KNa2UBr6 in #146 by r2SCAN+U -> field gradient Vzz (K) 0.60 ×10²¹ V/m², field gradient's asymmetry (K) 0.00, quadrupole coupling size (K) 0.879 MHz, highest NQR line (K) 0.440 MHz
Na2PbV2O7 in R32 by r2SCAN -> field gradient Vzz (Na) 2.49 ×10²¹ V/m², field gradient's asymmetry (Na) 0.00, quadrupole coupling size (Na) 6.25 MHz, highest NQR line (Na) 3.13 MHz, field gradient Vzz (Pb) -3.06 ×10²¹ V/m², field gradient's asymmetry (Pb) 0.00
SrAu5Sn2 in Immm by r2SCAN -> field gradient Vzz (Sr) 4.70 ×10²¹ V/m², field gradient's asymmetry (Sr) 0.01, quadrupole coupling size (Sr) 34.6 MHz, highest NQR line (Sr) 5.77 MHz, field gradient Vzz (Sn) 11.5 ×10²¹ V/m², field gradient's asymmetry (Sn) 0.45
titanium zinc indium oxide Ti$_4$ZnInO$_2$ in P$\bar{6}$m2 by r2SCAN -> field gradient Vzz (Zn) -9.61 ×10²¹ V/m², field gradient's asymmetry (Zn) 0.00, quadrupole coupling size (Zn) 28.3 MHz, highest NQR line (Zn) 8.50 MHz, field gradient Vzz (In) -19.9 ×10²¹ V/m², field gradient's asymmetry (In) 0.00
strontium gadolinium ruthenium oxide Sr$_2$GdRuO$_6$ in I4/m by r2SCAN -> field gradient Vzz (Sr) -7.19 ×10²¹ V/m², field gradient's asymmetry (Sr) 0.00, quadrupole coupling size (Sr) 53.1 MHz, highest NQR line (Sr) 8.84 MHz, field gradient Vzz (Gd) -0.42 ×10²¹ V/m², field gradient's asymmetry (Gd) 0.00
intermetallic Cu$_5$Al in Cmmm by r2SCAN -> field gradient Vzz (Al) 0.14 ×10²¹ V/m², field gradient's asymmetry (Al) 0.47, quadrupole coupling size (Al) 0.485 MHz, highest NQR line (Al) 0.140 MHz
Ba2CaPt4Bi3 in P-4m2 by r2SCAN+rVV10 -> field gradient Vzz (Ba) -2.85 ×10²¹ V/m², field gradient's asymmetry (Ba) 0.82, quadrupole coupling size (Ba) 16.3 MHz, highest NQR line (Ba) 9.01 MHz, field gradient Vzz (Ca) 2.99 ×10²¹ V/m², field gradient's asymmetry (Ca) 0.00
Na3Pb2NbSe6 in C2/m by r2SCAN+rVV10 -> field gradient Vzz (Pb) 2.20 ×10²¹ V/m², field gradient's asymmetry (Pb) 0.35, field gradient Vzz (Nb) -1.77 ×10²¹ V/m², field gradient's asymmetry (Nb) 0.04, quadrupole coupling size (Nb) 13.7 MHz, highest NQR line (Nb) 2.28 MHz
FrCmPo$_2$ in R$\bar{3}$m by r2SCAN+rVV10 -> field gradient Vzz (Fr) -23.1 ×10²¹ V/m², field gradient's asymmetry (Fr) 0.00, field gradient Vzz (Po) 0.141 ×10²¹ V/m², field gradient's asymmetry (Po) 0.60
SrZnPH in P4/nmm by r2SCAN -> field gradient Vzz (Sr) 2.04 ×10²¹ V/m², field gradient's asymmetry (Sr) 0.00, quadrupole coupling size (Sr) 15.1 MHz, highest NQR line (Sr) 2.51 MHz, field gradient Vzz (Zn) -0.60 ×10²¹ V/m², field gradient's asymmetry (Zn) 0.00
intermetallic Sc$_3$NiRu$_2$In$_3$ in P$\bar{6}$2m by r2SCAN -> field gradient Vzz (In) 7.31 ×10²¹ V/m², field gradient's asymmetry (In) 0.16, quadrupole coupling size (In) 136 MHz, highest NQR line (In) 22.7 MHz
BiMn(AsO4)2 in I-4m2 by r2SCAN+U -> field gradient Vzz (Bi) -8.55 ×10²¹ V/m², field gradient's asymmetry (Bi) 0.00, quadrupole coupling size (Bi) 87.2 MHz, highest NQR line (Bi) 14.5 MHz, field gradient Vzz (Mn) -2.05 ×10²¹ V/m², field gradient's asymmetry (Mn) 0.00
AuScSnSeS$_2$ in Cmcm by r2SCAN -> field gradient Vzz (Se) -13.0 ×10²¹ V/m², field gradient's asymmetry (Se) 0.11, field gradient Vzz (S) 10.2 ×10²¹ V/m², field gradient's asymmetry (S) 0.21, quadrupole coupling size (S) 17.2 MHz, highest NQR line (S) 8.67 MHz
BaSr2Zn2Si2 in R-3m by r2SCAN+rVV10 -> field gradient Vzz (Ba) -6.90 ×10²¹ V/m², field gradient's asymmetry (Ba) 0.00, quadrupole coupling size (Ba) 39.4 MHz, highest NQR line (Ba) 19.7 MHz, field gradient Vzz (Sr) -1.30 ×10²¹ V/m², field gradient's asymmetry (Sr) 0.00
calcium cobalt nickel boride CaCoNiB$_2$ in I$\bar{4}$m2 by r2SCAN -> field gradient Vzz (B) 0.87 ×10²¹ V/m², field gradient's asymmetry (B) 0.42, quadrupole coupling size (B) 0.856 MHz, highest NQR line (B) 0.440 MHz
yttrium tin selenide Y$_5$Sn$_3$Se in P6$_3$/mcm by r2SCAN -> field gradient Vzz (Sn) 10.9 ×10²¹ V/m², field gradient's asymmetry (Sn) 0.18, field gradient Vzz (Se) -4.58 ×10²¹ V/m², field gradient's asymmetry (Se) 0.00
Hf3NiCu2Al3 in P-62m by r2SCAN -> field gradient Vzz (Al) 0.66 ×10²¹ V/m², field gradient's asymmetry (Al) 0.12, quadrupole coupling size (Al) 2.35 MHz, highest NQR line (Al) 0.702 MHz
intermetallic Ba$_2$Mg$_6$ZnGa in R$\bar{3}$m by r2SCAN -> field gradient Vzz (Ba) -6.06 ×10²¹ V/m², field gradient's asymmetry (Ba) 0.00, quadrupole coupling size (Ba) 34.6 MHz, highest NQR line (Ba) 17.3 MHz, field gradient Vzz (Mg) -1.66 ×10²¹ V/m², field gradient's asymmetry (Mg) 0.28
intermetallic Pd$_2$PtAu$_9$ in P4/mmm by r2SCAN -> field gradient Vzz (Pd) 0.03 ×10²¹ V/m²
lanthanum yttrium scandium oxide LaY$_2$ScO in P4/mmm by r2SCAN -> field gradient Vzz (La) -11.1 ×10²¹ V/m², field gradient's asymmetry (La) 0.18, quadrupole coupling size (La) 55.5 MHz, highest NQR line (La) 11.9 MHz, field gradient Vzz (Y) -7.54 ×10²¹ V/m², field gradient's asymmetry (Y) 0.03
Ho$_2$Fe$_2$Si$_2$C in C2/m by r2SCAN -> field gradient Vzz (Fe) -2.78 ×10²¹ V/m², field gradient's asymmetry (Fe) 0.57, field gradient Vzz (Si) 3.75 ×10²¹ V/m², field gradient's asymmetry (Si) 0.71, field gradient Vzz (C) -2.85 ×10²¹ V/m², field gradient's asymmetry (C) 0.46
potassium lithium plutonium chloride K$_2$LiPuCl$_6$ in P2$_1$/c by r2SCAN+U -> field gradient Vzz (K) -0.70 ×10²¹ V/m², field gradient's asymmetry (K) 0.23, quadrupole coupling size (K) 1.03 MHz, highest NQR line (K) 0.517 MHz, field gradient Vzz (Li) -0.028 ×10²¹ V/m², field gradient's asymmetry (Li) 0.49
Y3AgSnS7 in #173 by r2SCAN -> field gradient Vzz (Ag) 9.08 ×10²¹ V/m², field gradient's asymmetry (Ag) 0.00, field gradient Vzz (Y) -4.83 ×10²¹ V/m², field gradient's asymmetry (Y) 0.30, field gradient Vzz (Sn) -3.65 ×10²¹ V/m², field gradient's asymmetry (Sn) 0.00
calcium palladium gallium germanide CaPdGaGe$_2$ in I4mm by r2SCAN -> field gradient Vzz (Ge) 9.17 ×10²¹ V/m², field gradient's asymmetry (Ge) 0.90, quadrupole coupling size (Ge) 43.4 MHz, highest NQR line (Ge) 6.74 MHz